DFT results

Compound & Space group & Functional & Volume per atom [Å3/atom] \\
\hline
trigonal CMoNNb & P3m1 & revPBE & 10.9 \\